Simulation summary

We ran r²SCAN on rhombohedral Co₃CaSiGe₃O₁₂ (space group R3̄, #148) and found that its formation energy is -1.87 eV/atom.